* otherwise hydrogen-covered silicon (110) surface, reaction B(CH3)3(g) → B(CH3)2* + CH3* (dissociative adsorption) at two bonded surface atoms (bare Si and bare Si), 1.25 nm² cell: rev-vdW-DF2//r2SCAN+rVV10 (remark: not checked against measurements) E_ads before reaction (negative = bound) -0.35 eV, product energy referenced to the separated reactants -1.77 eV
* short-circuited SrRuO3/PbZr0.5Ti0.5O3/SrRuO3 (001) capacitor with a tetragonal P4mm film and RuO2-terminated electrodes, 17 cation planes thick, ending in PbO, ordered alloy, cubic perovskite SrRuO3 strained to fit the film, abrupt single-domain model: r2SCAN+rVV10 (remark: not checked against measurements; sensitive to spin) electric flux density at the center of the film 74.4 μC/cm2
* amorphous In-Ga-Zn oxide (In:Ga:Zn = 3:1:2), O atom (bonded to 3 In and 1 Zn; 3.91 Å from the defect) at interstitial H (charge -1; as H on metal; nearest metals Zn at 1.8 Å, In at 1.8 Å, Ga at 2.3 Å, Zn at 2.6 Å and In at 3.5 Å): HSE06 on r2SCAN geometries (remark: such values missed their lab check; a learned potential made the glass; usually not the lowest form at this charge) ¹⁷O quadrupole coupling constant (C_Q) 2.96 MHz
* the gas-phase dissociation Ir(O2CH)⁺ → Ir⁺ + O2CH: ωB97M-V//ωB97X-D3(BJ) (remark: not checked against measurements; a ground state's spin is unsure) dissociation energy (T = 0 K) 4.13 eV
* the gas-phase reaction Se(nPr)Cl → SeCl + nPr: r2SCAN-D4//PBE0-D3(BJ) bond-breaking enthalpy at 298 K 238.0 kJ/mol
* wurtzite-structure AlN containing 25 at.% zinc and 8.33 at.% tungsten relative to total cations, stress-free, one quasi-random Al32Zn12W4N48 cell, lowest unconstrained path found for polarization reversal in 48 formula units: r²SCAN (remark: not checked against measurements) polarization switching barrier 83.2 meV per formula unit
* amorphous InGaZnO_x (In/Ga/Zn molar ratio 2/1/2), In atom (bonded to 6 O at 2.07 to 2.49 Å), defect-free, quenched sample 3: r2SCAN with semicore states (remark: such values missed their lab check, which had only other elements; a learned potential made the glass) ¹¹⁵In C_Q -279 MHz
* surface-fluorinated α-Al2O3(0001), 15.3 F nm⁻², reaction Al(CH3)2* + F* + Al(CH3)3(g) → Al(CH3)3* + AlF(CH3)2(g) at a top Al atom (originally bonded to 3 O and 3 F), 1.37 nm² cell: RPBE//r2SCAN+rVV10 (remark: not checked against measurements) reaction energy of the ligand uptake step 0.15 eV
* α-Ga2O3, arsenic at the gallium position (As_Ga): HSE06 (remark: the host's gap may be too narrow) (0/2+) CTL above the VBM 3.50 eV, (0/2+) CTL below the CBM 1.14 eV
* cubic Pt (space group Fm-3m), unsupported nanowire of diameter 0.98 nm with its axis along [110], made, 14 atoms per repeat: PBEsol (remark: this method missed its lab check on elements' work functions) Φ 5.59 eV
* non-crystalline SrTiO3, reaction Sr-O + H2O → Sr-OH + H-O of one molecule with one Sr-O bond, at one 2.59 Å bond picked as typical, with the attacked Sr bonded to 7 O, and the leaving O to 1 Ti and 3 Sr at angles of 89°, 97° and 110° to the bond: rev-vdW-DF2 on r2SCAN+rVV10 geometries (remark: not checked against measurements; a learned potential made the glass; other bonds change too; the search is unsure in glasses with a metal) insertion energy of the intact molecule from the gas phase to a site beside the bond in the empty glass 0.10 eV
* atomic O on the ferromagnetic Ni(111) surface, 2.1 O atoms/nm², most stable site: rev-vdW-DF2 maximum displacement of the host atoms 0.10 Å, elastic energy of the host crystal 0.11 eV